Simulation summary

optB88-vdW gives a neutral Pd vacancy (site 2 of 2) in Pd2SeS3 (Pc) (24-atom cell, from the pure elements) a formation energy E<sub>f</sub> of 1.44 eV.